Computed values

Calculations on PbZnTe2 (R3m, No. 160) with HSE06@PBE yield a calculated smallest direct gap of 1.816 eV.

With PET-OMat-S (machine-learned potential), we obtain for In2Ga3As3Sb2 (R3m, No. 160) a volume per atom of 28.7 Å^3/atom.

Calculations on TiPtZn2 (Fm-3m, No. 225) with PBE yield a volume per atom of 14.7 Å^3/atom.

Calculations on Al2AsSb (R3m, No. 160) (ε_[11-20] = +2%, uniaxial) with PBEsol (remark: without LO-TO splitting) yield an ω_max(Γ) of 353 cm⁻¹.

Calculations on NbCoSi (P-62m, No. 189) with SCAN yield a N(E) within ~0.2 eV of EF of 0.707 states/eV per atom.

With MS2, we obtain for GeSiCSn (P3m1, No. 156) a calculated band gap of 0.00 eV.

Calculations on ZrV2 (Fd-3m) (on the lattice of ZrMn2) with PBEsol yield a N(E) within ~0.2 eV of EF of 1.336 states/eV per atom.

With PBEsol, we obtain for CoPdB (Fmmm, No. 69) a net magnetization of 0.30 μ_B/atom.